Computed values

Au adatom on a free-standing 1T-TiS<sub>2</sub> monolayer containing a single top-layer S vacancy; r2SCAN+rVV10 (remark: not checked against measurements); barrier to pass through the sheet from where it lands (from above): 2.62 eV; barrier to pass through the sheet from where it lands (from below): 0.84 eV
amorphous carbon-doped silicon oxide (SiCOH) with a methyl/Si molar ratio of two thirds (represented by Si<sub>27</sub>C<sub>18</sub>O<sub>45</sub>H<sub>54</sub>), one HF molecule, at one cell's lowest site, centred 1.47 Å from the nearest atom of the undisturbed glass, closest contact H to O 1.62 Å; r2SCAN+rVV10 (remark: not checked against measurements; the glass is a bond-switching model); solution energy (from the free gas, negative if bound): -0.58 eV; zero-point correction to the solution energy: 0.07 eV
Ru(0001)-(1×1)-H with H in all fcc hollows, C atom (in C5H9N2, which has no bond to the surface; bonded to H, C and N; one of 2 alike) of reacted 1,3-dimethylimidazol-2-ylidene (turned into C5H9N2 (with H from the slab, with no bond to the surface)), coverage 0.99 per nm²; RPBE ΔSCF on r2SCAN+rVV10 geometries (remark: its lab check passed, but had no case like this; other products may be lower; the hole is probably overscreened in this small cell; a charge-transfer final state, so the main line may lie higher); core-level C 1s binding energy (from the Fermi level, calibrated to one measured line): 286.36 eV
gaseous GeF4(NMe3), name: tetrafluoro(trimethylamine)germanium; r2SCAN-D4//ωB97X-D3(BJ) (remark: not checked against measurements); vertical ionization energy: 10.97 eV; adiabatic ionization energy (the cation is in loosely held pieces): 8.32 eV; adiabatic electron affinity: 0.79 eV; anion vertical detachment energy: 2.60 eV
transfer of one hydrogen atom from adsorbed Mo(NH<sub>2</sub>)(CO)<sub>2</sub> to the Mo/N-terminated β-Mo<sub>2</sub>N(001) surface to leave adsorbed Mo(NH)(CO)<sub>2</sub>; harmonic transition-state theory on RPBE//rev-vdW-DF2; log10 of the backward rate constant in s⁻¹ (300 °C, per site at unit coverages): -1.7
bare Ge(100), with buckled dimers (p(2×2)), 1.28 nm² cell; r2SCAN+rVV10; highest occupied level of the slab (relative to vacuum): -5.00 eV; lowest unoccupied level of the slab (relative to vacuum): -4.58 eV
CoSi (cobalt monosilicide) in P2<sub>1</sub>3, cubic, (110) face, outer planes as cut: CoSi/Si/Si/CoSi at depths of 0.0/0.6/1.0/1.6 Å; RPBE//rev-vdW-DF2 (remark: not checked against measurements); surface energy (at mid-range chemical potentials): 2.1 J/m²
bare silicon (001) surface with a 2×1 reconstruction, band of the antisymmetric Si-C stretch of C bonded to four Si (mixed with the motion of the slab's own bonds; twist of SiH2 bonded to C and Si; one mode per cell) at the reacting site after the step Si2H6(g) → Si2H5* + H* (at the two atoms of one dimer (bare Si and bare C)), 2.4 nm² cell; r2SCAN+rVV10 (remark: the product may have lower forms; less sure, as it couples to atoms that were held); share of the named motion in the band: 29 %